formula & symmetry & functional & bulk modulus [GPa] \\
\hline
cubic IrRuGa2 & Fm-3m & r²SCAN & 239 \\